Simulation summary

Mg₇Sb [P-6m2]
functional: DFT-LDA
density of states N(E) averaged over approximately E_F ± 0.2 eV: 0.346 states/eV per atom